Calculated properties

Crystal; Space group; Method; Volume per atom [Å³/atom]
ThHfN2H2; I-42d; r2SCANh; 12.2